* NbP in I4₁md, free-standing [100] NW (diameter 1.71 nm), 48 atoms per unit cell, composition Nb₂₄P₂₄, T = 300 K, transport along the wire axis: PBEsol on rescaled r2SCAN geometries (remark: not checked against measurements; another spin state competes) ballistic conductance for a Fermi level shift of -0.2 eV 6.10 G₀, ballistic conductance for a Fermi level shift of -0.1 eV 6.56 G₀, ballistic conductance for a Fermi level shift of +0.1 eV 7.38 G₀, ballistic conductance for a Fermi level shift of +0.2 eV 8.09 G₀
* Ti in P6₃/mmc, free-standing [21̄1̄0] NW (diameter 0.47 nm), periodic cell of 3 atoms, current parallel to the wire, at 300 K: DFT-r2SCAN (remark: not checked against measurements; magnetic here, unlike the bulk, perhaps spuriously; another spin state competes) G_ball 3.00 G₀, G_ballistic/A 1.31 ×10¹⁵ S/m², per-area ballistic conductance ratio (G/A)/(G/A)_bulk 2.15, electrical conductivity normalized to the bulk value for the same constant relaxation time 3.16, G↑/(G↑ + G↓) in the ballistic limit (↑ = majority spin) 50 %
* TiAl in P4/mmm, free-standing [001] NW (diameter 1.27 nm), 4-atom-cell indexing, 32-atom period of composition Al₁₆Ti₁₆, T = 300 K, transport along the wire axis: PBEsol on rescaled r2SCAN geometries (remark: not checked against measurements) ballistic conductance for a Fermi level shift of -0.2 eV 8.12 G₀, ballistic conductance for a Fermi level shift of -0.1 eV 8.83 G₀, ballistic conductance for a Fermi level shift of +0.1 eV 7.57 G₀, ballistic conductance for a Fermi level shift of +0.2 eV 8.53 G₀
* ZrSi₂ in Cmcm, free-standing [001] NW (diameter 1.56 nm), 42 atoms per unit cell, composition Zr₁₄Si₂₈, T = 300 K, transport along the wire axis: PBEsol + non-self-consistent spin-orbit coupling on rescaled r2SCAN geometries (remark: not checked against measurements; partly reconstructed from the ideal cut) ballistic conductance for a Fermi level shift of -0.2 eV 4.20 G₀, ballistic conductance for a Fermi level shift of -0.1 eV 6.12 G₀, ballistic conductance for a Fermi level shift of +0.1 eV 6.76 G₀, ballistic conductance for a Fermi level shift of +0.2 eV 5.81 G₀